Computed values

compound; space group; functional; cell volume per atom [Å³/atom]
lanthanum indium germanide La3In4Ge2; C2/m; HSEsol; 26.6